Within vdW-DF3-opt2, Ru₂CaSrSiGe [P4mm, tetragonal] is found to have a volume of 21.1 Å3/atom. Within SCAN+rVV10, TeSe₃O₈ [Ama2, orthorhombic] (under uniaxial strain of -1% in the [010] direction) is found to have a theoretical minimum direct energy gap of 3.663 eV. oxygen [P4₂/mnm, tetragonal] was studied in HSE06+D3 (remark: without LO-TO splitting), where its highest optical phonon frequency at Γ equals 1734 1/cm. Within r2SCAN meta-GGA, CsCl₂ [C2/m, monoclinic] (lattice parameters set to CsBr₂ values) is found to have a wavenumber of the lowest-lying optical phonon at the Brillouin zone centre (negative if imaginary) of 22.28 1/cm.